We ran transition-state theory on optB88-vdW//r2SCAN+rVV10 on the reaction N-H* + Ru(EtCp)2 → N-Ru(EtCp)* + EtCpH (Ru(EtCp)2 = bis(ethylcyclopentadienyl)ruthenium) at a full inhibitor layer of acetic acid (bound by AcOH + NH2* → C2H3O2* + NH3; 4.3 per nm²), less one molecule per cell, on amorphous Si3N4 with 4.3 NH2 and 4.3 NH per nm² (1.16 nm² cell, gas at 10 Pa) (remark: not checked against measurements; a spectator ligand has slipped on or left its metal; an unconfirmed saddle; its edge-sharing tetrahedra may be unusually reactive; one patch of a glass that a learned potential made; the separated products may be too high; the slab has a lower form; with estimated vibrations) and found that its log10 of the net turnover frequency in s⁻¹ at 150 °C, neglecting competing reactions is -23.2, its log10 of the net turnover frequency in s⁻¹ at 250 °C, neglecting competing reactions is -18.8 and its log10 of the net turnover frequency in s⁻¹ at 350 °C, neglecting competing reactions is -16.0.